BEEF-vdW predicts that a (100) slab of Hf2Nb3TiC6 (C2/m, monoclinic) (9.5 Å film) (remark: doubtful: it includes the strain energy of another functional's geometry) has a specific surface energy of 3.47 J/m².
r2SCAN gives a (100) slab of AgSbSe3 (C2/m, monoclinic) (20.4 Å film) a specific surface energy of 0.26 J/m².
PBEsol gives a (110) slab of Si2CGe (Fmm2, orthorhombic) (9.7 Å film) a specific surface energy of 1.16 J/m².
HSE12s predicts that the (11-20) surface of Ti2AgAl3 (P3m1) (4.4 Å film) (remark: doubtful: it includes the strain energy of another functional's geometry) has a specific surface energy of 1.48 J/m².
HISS+SOC predicts that a (100) slab of MgHfBi (P4/nmm, tetragonal) (4.3 Å film) (remark: doubtful: it includes the strain energy of another functional's geometry) has a specific surface energy of 1.17 J/m².
PET-OMat-S (machine-learned potential) predicts that a (001) slab of Zr3Au2Zn4 (C2/m, monoclinic) (14.0 Å film) has a specific surface energy of 1.23 J/m².
SevenNet-l3i5 (machine-learned potential) predicts that the (11-20) surface of BaPtGa2 (R-3m) (8.6 Å film) has a specific surface energy of 0.68 J/m².
rev-vdW-DF2 gives the (100) surface of InAl2As3 (Pmn21) (6.2 Å film) (remark: doubtful: it includes the strain energy of another functional's geometry) a specific surface energy of 0.80 J/m².